cubic AgSc₂Mg (Fm3̄m) was studied in DFT (PBEsol) (remark: without LO-TO splitting), where its highest zone-center phonon frequency equals 269 cm-1.
tetragonal In₆ZrAl (P4/mmm) was studied in DFT (PBEsol), where its lowest optical phonon at the zone centre (negative if imaginary) equals 54.28 cm⁻¹, its resistivity from phonons at 300 K (in the basal plane) equals 39.26 μΩ cm, its resistivity from phonons at 300 K (along c) equals 18.06 μΩ cm, its electron-phonon coupling constant λ equals 0.503 and its electrons' mean free path at 300 K equals 7.408 nm.
Within hybrid DFT (HSE06), Mg3Rh2PdIn3 (P-62m) is found to have a theoretical band gap of 0.00 eV.
Within DFT (r2SCAN), orthorhombic NiZnYGe₂ (F222) is found to have a lattice constant a of 5.674 Å, a lattice constant b of 5.677 Å, a lattice constant c of 10.40 Å, a density of 7.101 g/cm³, a mean distance to the nearest neighbour of 2.561 Å and a mean distance from Ni to its 4 nearest neighbours of 2.427 Å.
orthorhombic Ag₂PtPd₅ (Immm) was studied in EAM (force field), where its bulk modulus equals 177 GPa.
SrIr2B2N (I4/mmm) (at 5 GPa) was studied in hybrid DFT (HSE06) (remark: without LO-TO splitting), where its highest zone-center phonon frequency equals 1204 cm-1.
Within MS1, hexagonal Ta₂CB (P6̄m2) is found to have a density of states within about 0.2 eV of the Fermi level of 0.248 states/eV per atom and a mean Fermi velocity of 6.122 10⁵ m/s.
tetragonal PdRhTi₄ (P4/mmm) ((001) plane strained biaxially by -3%, remaining dimensions unchanged) was studied in AM05, where its theoretical band gap equals 0.00 eV.
Within r²SCAN+D3(BJ), tetragonal silver zinc phosphate (AgZnPO₄) (I4̄) ((001) in-plane biaxial strain of -0.8%) (remark: without LO-TO splitting) is found to have a highest zone-center phonon frequency of 1028 cm-1.
Within DFT (PBEsol), MgCdGe2P4 (I-4) is found to have a longitudinal speed of sound in a polycrystal of 5.501 km/s, a transverse speed of sound in a polycrystal of 2.957 km/s and an elastic Debye temperature of 350.6 K.
Within DFT-LDA, IrPtSi2 (Pmc21) is found to have a density of states within about 0.2 eV of the Fermi level of 0.146 states/eV per atom.
ZnLiVO4 (Cmcm) (at 5 GPa) was studied in DFT (r2SCAN), where its volume equals 10.3 Å³/atom.